crystal	space group	case	method	remark	result
hydroxylated monoclinic ZrO2(-111), with 4.5 bridging OH per nm²	-	Cl atom (bonded to Cl, and to O and Zr of the surface) of intact adsorbed Cl2, coverage 0.75 per nm²	PBEsol ΔSCF on r2SCAN+rVV10 geometries	not checked against measurements; at best metastable, as a reacted form is lower; a bond of the surface opens; less sure, as electrons probably drifted into a level that the hole pulls down	ΔBE(Cl 2p3/2) vs. Cl bonded to Cl in Cl2(g) -2.83 eV
rupture of the Si–N linkage of Si(NH2)2F–N(SiH3)2 (a molecular model of silicon nitride) by H3PO4 and H3O⁺ acting together in water	-	3 extra explicit H2O, [preassociated etchant] = 1 M, associative mechanism	PBE0-D3(BJ)/SMD//B3LYP-D4	this method missed its lab check	free energy of the pre-reaction complex with respect to the isolated reactants at 25 °C -9.9 kJ/mol; free-energy difference at 25 °C (first intermediate, an adduct, minus separated reactants) -32.0 kJ/mol; ΔG of TS2 vs. separated reactants (H transfer, 25 °C) -33.6 kJ/mol; Gibbs energy ΔG of the 2nd intermediate (addition complex) relative to the infinitely separated reactants at 25 °C -67.1 kJ/mol; Gibbs free energy of the third intermediate (adduct) relative to the separated reactants at 25 °C -84.3 kJ/mol; free energy of the adduct INT4 relative to the isolated reactants at 25 °C -82.8 kJ/mol
the aqueous reaction H2O2 + Ge(OH)(OGeOH) → Ge(OH)(OOH) + Ge(OH)2	-	undissociated molecules at 1 mol/L in pure water, no explicit solvent	PBE0-D3(BJ)/SMD//B3LYP-D4	checked against only a few measurements	ΔG of reaction (25 °C) 5.1 kJ/mol
adsorbate-free Si(111) 2×2 reconstruction with adatoms and rest atoms	-	etch step ClF3(g) → ClF2 (on 1 Si) + F (on 1 Si) (ClF3 breaking its Cl-F bond), A = 1.54 nm² per surface cell	HSE06-D3(BJ)//r2SCAN+rVV10	not checked against measurements	reaction energy ΔE_r from the isolated reactants to the product -6.78 eV
hydroxylated α-Al2O3(0001), with 15.3 bridging OH per nm²	-	reaction O-H* + ZnMe2 → O-ZnMe* + CH4 (first ligand exchange), 1.37 nm² cell	r2SCAN+rVV10	-	top of the slab's occupied states referenced to vacuum before the step -5.57 eV; position of the initial slab's lowest empty electronic state relative to E_vac -0.60 eV; μ_z(TS) − μ_z(initial surface) per cell with z pointing out of the surface -0.35 e Å
a-Ga-Zn-O (cation ratio Ga:Zn = 2:1)	-	Ga atom (with a share of the trapped electrons; neighbours O at 1.88, 1.94, 2.11 and 2.24 Å; nearest metal Ga at 2.46 Å; 1.87 Å from the defect) at an O vacancy (charge 0; the missing O was bonded to 3 Ga; nearest metals Ga at 1.5 Å, Ga at 1.9 Å, Ga at 2.2 Å, Ga at 3.1 Å and Zn at 3.4 Å)	r²SCAN	such values missed their lab check; a learned potential made the glass; includes a lasting rearrangement of the glass	⁷¹Ga quadrupole coupling C_Q (eQV_zz/h) 23.0 MHz; electric field gradient asymmetry parameter 0.65
hydroxylated hexagonal La2O3(0001) surface with 10.0 OH/nm²	-	band of the rock of CH3 bonded to Si (mixed with the antisymmetric Si-C stretch of CH3 bonded to Si; the lower in wavenumber of 2 such; 2 modes per cell) at the reacting site after the step O-H* + SiMe3(NMe2) → O-SiMe3* + HNMe2, A_cell = 1.2 nm²	rev-vdW-DF2	such values missed their lab check in r2SCAN+rVV10; one of several forms of this termination; the product may have lower forms	intensity-weighted harmonic frequency ΣI_iω_i/ΣI_i 731 cm⁻¹
interstitial H close to the interface of Al2O3 on the As-terminated (001) surface of GaAs	-	7.3 Å into the GaAs from interface 2, the lower As-terminated (001) face of GaAs against Al2O3, bonded to 1 As + 1 Ga at charge +1, bonded to 1 Ga at charge -1	HSE	one site in one model	net spin magnetic moment in charge state 0 1 μB; shortest interatomic distance from the H atom to a bonded neighbour, As, charge state 0 1.692 angstrom; IAO atomic charge of H for the defect in charge state 0 -0.07 e; largest Hirshfeld atomic magnetic moment, on As, in charge state 0 0.28 μB
bare bixbyite In2O3(111)	-	Si atom (in Cl2HSi; bonded to H and 2 Cl, and to O of the surface) of reacted SiHCl3 (split into Cl2HSi (on O) and Cl (on In)), coverage 0.56 per nm²	PBEsol ΔSCF on r2SCAN+rVV10 geometries	its lab check passed, but had no case like this; other products may be lower	BE(Si 2p3/2) relative to E_vac of the surface prior to adsorption (single-line experimental calibration) 108.06 eV
monoclinic HfO2	-	complex formed by interstitial O and a Ti-for-Hf substitution (O_i–Ti_Hf), charge -1, spin 1/2, about C1 symmetry, nucleus: O with 2 O at 2.03 to 2.30 Å and 3 Hf at 2.12 to 2.32 Å, part of the defect and with the most spin	HSE	this charge is never the stable one	smallest-magnitude principal value of the ¹⁷O hyperfine tensor 37.4 MHz; intermediate-magnitude principal value of the ¹⁷O hyperfine tensor 38.0 MHz; ¹⁷O HFC principal value A_ii (greatest in magnitude) -250 MHz; core-polarization contribution to the ¹⁷O isotropic hyperfine coupling constant 83.5 MHz
vacancy of B beside O on N's site in free-standing monolayer h-BN	-	-	r2SCAN+rVV10	-	equilibrium charge state at midgap -1 e
perovskite polymorph of LaLuO3	-	(111) thin film at a biaxial misfit strain of 0%, Pnma symmetry	GGA-PBEsol	not checked against measurements	strain-induced energy change ΔE from the zero-stress state 9.8 meV per formula unit; mean of the two in-plane principal stresses (tension taken as positive) -1.5 GPa
α-quartz SiO2	-	complex formed by a N-for-O substitution and a Mg-for-Si substitution (N_O–Mg_Si), ground-state structure at each charge state q	HSE	not checked against measurements	Ω_rel at q = 0 -19.0 Å^3
Ge(100)-(2×1), with one H on each dimer atom	-	band of the antisymmetric C-H stretch of CH3 bonded to N (one mode per cell) at the reacting site after the step Ge-H* + Hf(NEtMe)4 → Ge-NEtMe* + HfH(NEtMe)3, 1.3 nm² cell	r2SCAN+rVV10	the product may have lower forms	harmonic frequency 3076 cm⁻¹; Morse-estimated fundamental ν_01 2938 cm⁻¹; ω_harm (D in place of H) 2279 cm⁻¹
shorted FeCAP made of (001)-oriented Pca21 Hf0.5Zr0.5O2 and (111)-oriented, nitrogen-terminated TiN electrodes	-	film: 8 cation layers of ordered alloy, electrodes: rock-salt TiN strained to film, model: abrupt and single-domain, P reference: cubic fluorite, top interface: 1/2 H added per outermost cation, P direction: away from top	TASK on r2SCAN+rVV10 geometries	not checked against measurements; an electrode reconstructed; an electrode reconstructed in the reference capacitor	n-type Schottky barrier shift at the top interface with respect to the stoichiometric case -0.78 eV
a-In-Ga-O (cation ratio In:Ga = 2:1)	-	O atom (bonded to 2 In and 1 Ga; 3.32 Å from the defect) at interstitial H (charge -1; as H on metal; nearest metals In at 1.8 Å, In at 2.3 Å, Ga at 2.5 Å, In at 3.2 Å and Ga at 3.5 Å)	r²SCAN	not checked against measurements; a learned potential made the glass; usually not the lowest form at this charge; without the cell's charged background, about 0.2 eV higher per unit of positive charge; with the core hole its sign may differ	O 1s BE shift (initial state only) vs. mean O BE of the defect-free film -0.65 eV; initial-state O 1s core-level binding energy shift relative to the same atom in the defect-free structure -0.09 eV
bare Mo(110)	-	Cl atom (in Cl4Ta; bonded to Ta, and to 2 Mo of the surface; one of 2 alike) of the adsorbed product of the step TaCl5 → TaCl4* + Cl*, coverage 0.89 per nm²	r2SCAN ΔSCF on r2SCAN+rVV10 geometries	not checked against measurements; the product may have lower forms	ΔE_B(Cl 2p3/2) + Φ(adsorbate-free surface), relative to the average over 5 Cl bonded to Ta in gaseous TaCl5 -2.10 eV; initial-state part of the Cl 2p3/2 shift (relative to Cl bonded to Ta in gaseous TaCl5, a mean over 5 such atoms, after adding the adsorbate-free surface's work function) 0.39 eV; final-state (screening) part of the Cl 2p3/2 shift (relative to Cl bonded to Ta in gaseous TaCl5, a mean over 5 such atoms, after adding the adsorbate-free surface's work function) -2.49 eV
O vacancy in amorphous In–Ga–Zn–O with a cation ratio In:Ga:Zn of 5:1:6	-	N = 162 atoms, sample 2	DD-PBE0 + transition-state theory with r2SCAN prefactors	a learned potential made the glass; not checked against measurements; corrected for the glass's own relaxation	log D (base 10, D in cm²/s) for the +2 charge state at 100 °C -20.3; log D (base 10, D in cm²/s) for the +2 charge state at 200 °C -16.0; log D (base 10, D in cm²/s) for the +2 charge state at 300 °C -13.2
a-Ga-Zn-O (cation ratio Ga:Zn = 1:5)	-	O atom (neighbours Ga at 1.87 Å (which has 4 O), Zn at 1.91 Å (3 O), Zn at 2.07 Å (4 O), Zn at 2.10 Å (4 O); 2.84 Å from the defect) at an O vacancy (charge +2; the missing O was bonded to 4 Zn; nearest metals Zn at 1.9 Å, Zn at 2.4 Å, Zn at 2.7 Å, Zn at 2.8 Å and Ga at 3.1 Å), 1 eV smearing, energy calibration from the experimental ZnO peak position	r2SCAN with half a core hole	not checked against measurements; a learned potential made the glass; includes a lasting rearrangement of the glass	peak photoabsorption cross section in the single-peaked O K-edge spectrum 1.43 Mb
amorphous indium gallium zinc oxide with an atomic ratio of In:Ga:Zn = 2:1:1	-	O atom (neighbours In at 2.10 Å (which has 6 O), In at 2.22 Å (4 O), In at 2.32 Å (6 O), In at 2.36 Å (6 O); 2.91 Å from the defect) at an O vacancy with one H 2.4 Å away (charge 0; as H on metal; the missing O was bonded to 1 In and 2 Ga; the metals nearest to the vacant site are In at 1.8 Å, In at 2.4 Å, Ga at 2.6 Å, Zn at 3.0 Å and Ga at 3.5 Å)	LAK on r2SCAN geometries	not checked against measurements; a learned potential made the glass; this form is never the stable one in HSE06	isotropic component of the ¹⁷O hyperfine tensor -70.0 MHz; ¹⁷O hyperfine principal value (smallest in magnitude) -48.0 MHz; ¹⁷O hyperfine principal value (intermediate in magnitude) -49.0 MHz; principal ¹⁷O HFCC (largest in magnitude) -113 MHz
BiSbTe3	P2/m	P-for-Te substitution (P_Te), ordered-alloy host, defect on the 2n Wyckoff position with 1 Sb and 2 Bi neighbours (mean distance 3.04 Å)	HSE	this method missed its lab check	q_max (stable charge states) 0.00 e; lowest stable defect charge state -1 e
ordered Hf0.5Zr0.5O2	Pc	complex formed by a Ti-for-Hf substitution and a C-for-O substitution (Ti_Hf–C_O), polar orthorhombic phase, Hf and Zr in alternate (001) planes, charge +2, at a 3-fold site of O, C1 symmetry, atom: the defect's C, with 2 O, 1 Ti and 1 Hf as neighbours	r²SCAN	-	maximum eigenvalue of the atom's 3×3 on-site Hessian block (all other atoms frozen) 31.9 eV/Å²; on-site force constant along the intermediate principal axis (all other atoms fixed) 16.1 eV/Å²; on-site IFC (softest axis, other atoms fixed) 15.8 eV/Å²
amorphous indium gallium zinc oxide with an atomic ratio of In:Ga:Zn = 1:3:6	-	O atom (of a hydroxyl; neighbours Zn at 1.96 Å (which has 4 O), In at 2.03 Å (4 O); H at 0.993 Å; 0.99 Å from the defect) at interstitial H (charge +1; as a hydroxyl; nearest metals Zn at 2.5 Å, Ga at 2.7 Å, In at 2.8 Å, Zn at 3.0 Å and Zn at 3.1 Å), 1 eV smearing, energy calibration from the experimental ZnO peak position	LAK with a full core hole on r2SCAN geometries	such values missed their lab check; a learned potential made the glass	onset energy of the oxygen K-edge NEXAFS spectrum at the 0.25 Mb level 533.05 eV; center of gravity of the O K-edge absorption from 528 to 548 eV 539.69 eV; position of the 1st of 2 absorption peaks at the O K edge 538.8 eV; photon energy of O K-edge absorption peak 2 of 2 544.7 eV
polar orthorhombic (Pca21) Hf0.5Zr0.5O2 with Lu on 6.25% of the cation sites and compensating vacancies on 1.56% of the O sites	-	clamped to the polar phase's (001) plane at -2% biaxial strain, in its own lowest orientation, one quasi-random Hf15Zr15Lu2O63 cell	r²SCAN	not checked against measurements	smallest pseudocubic lattice constant 4.960 angstrom; median of the three pseudocubic lattice parameters 5.166 angstrom; long-axis lattice parameter of the pseudocubic cell 5.294 angstrom
an O vacancy near the interface of SiO2 on the polar faces of Al0.25Ga0.75N	-	5.9 Å into the amorphous SiO2 from interface 1, the metal face, (0001), of Al0.25Ga0.75N against SiO2, total charge +1, reaction: among the atoms of Si-H-Si, a step that breaks O-Si and Si-H and forms Ga-O and O-H	r²SCAN	one path at one site in one model; may include a change elsewhere in the stack; not checked against measurements	ΔE = E_final − E_initial 3.21 eV
beta-Si3N4	-	complex formed by a C-for-N substitution and a B-for-Si substitution (C_N–B_Si), at the N site with 3 Si neighbors (average distance 1.73 Å), spin moment 1 μB in the +1 charge state and 0 μB in the 0 charge state	DD-r2SCAN + one-dimensional multiphonon theory with HSE06 coupling	from an extrapolated curve; such values missed their lab check badly, and real capture can be far faster	direct multiphonon-emission cross section for valence-band hole capture at 300 K, q = 0 2.1e-16 cm²
anatase TiO2	I41/amd	Fe-for-Ti substitution (Fe_Ti), N↑ − N↓ equivalent to 4 μB at q = 0 and 5 μB at q = -1	DD-r2SCAN	such barriers missed their lab check, and real ones can be far lower	classical barrier for electron capture at charge state 0 (configuration-coordinate diagram) 0.52 eV; Marcus electron-capture barrier, q = 0 0.59 eV
gas-phase dissociative electron attachment e⁻ + TiCpBr2 → TiCpBr + Br⁻	-	-	CCSD(T)//ωB97X-D3(BJ)	not checked against measurements; some of this molecule's thresholds have a large triples correction	thermochemical threshold E_th(0 K) 0.60 eV
a free-standing (0001) film of 6 cation layers cut from wurtzite (P63mc) ZnO	-	2×2 cell, with 3 × (F⁻ added on the positive face and H⁺ added on the negative face) per 36 Å² cell	LDA on r2SCAN+rVV10 geometries	not checked against measurements; unsure, as the film's gap is nearly or fully closed in r2SCAN+rVV10; includes the effect of the field from its faces' net charge; the bare film is only metastable	HF uptake energy of the bare film, normalised to the number of charge pairs placed on its faces (negative if favourable) -1.594 eV
a 2-atom Ti cluster on bare NiAl(110)	-	lowest flat-lying form	r2SCAN+rVV10	-	minimum Ti-Ti interatomic distance in the cluster 3.17 angstrom; nearest-neighbor distance to a surface Ni atom 2.45 angstrom; Q_Bader of the cluster 1.44 e; sum of the Hirshfeld spin moments of the cluster atoms 3.8 μB; energy to detach the cluster from the support with its shape held frozen (positive if bound) 6.69 eV
amorphous In-Zn oxide (In:Zn = 1:3)	-	Zn atom (bonded to 4 O; 3.39 Å from the defect) at interstitial H (charge +1; as a hydroxyl; nearest metals Zn at 2.3 Å, Zn at 2.5 Å, Zn at 2.5 Å, Zn at 2.5 Å and In at 2.6 Å)	r²SCAN	such values missed their lab check; a learned potential made the glass	⁶⁷Zn quadrupolar coupling constant C_Q 14.9 MHz; electric field gradient asymmetry parameter 0.35
AlN (aluminum nitride)	-	complex formed by a Ti-for-Al substitution and a Ga-for-Al substitution (Ti_Al–Ga_Al), charge 0, spin 1/2, about C1 symmetry, nucleus: Al with 4 N at 1.88 to 1.90 Å, 3.0 Å from the atom with the most spin	DD-PBE0 on HSE06 geometries	the isotropic part lacks core polarization	a_iso(²⁷Al) 9.64 MHz; ²⁷Al anisotropic hyperfine constant b (A∥ = a + 2b) 0.65 MHz